| Crystal | Symmetry | Method | Remark | Formation energy [eV/atom] | measured |
|---|---|---|---|---|---|
| Au₄In₃Zn | #123 | PBEsol | - | -0.1 | - |
| B₂Ta | #166 | RPA@r2SCAN | - | -0.3 | B2Ta (hexagonal, P6/mmm): formation enthalpy -209.2 kJ/mol (298 K) |
| HgMg₃S₂Se₄Zn₂ | #1 | r2SCAN | - | -1.1 | - |
| Ge₄Si₃Sn₅ | #156 | rev-vdW-DF2 | doubtful: it includes the strain energy of another functional's geometry | 0.1 | - |
| ordered PtGa₀.₂₅Al₀.₇₅ | #123 | HSE06 | doubtful: it includes the strain energy of another functional's geometry | -1.0 | - |
| Bi₂SnTe | #122 | TPSS | doubtful: it includes the strain energy of another functional's geometry | 0.2 | - |
| BiO₁₂Sb₅W | #1 | PBEsol | - | -1.5 | - |
| ordered TiS₀.₅SeTe₀.₅ | #156 | HSE06 | doubtful: it includes the strain energy of another functional's geometry | -1.2 | - |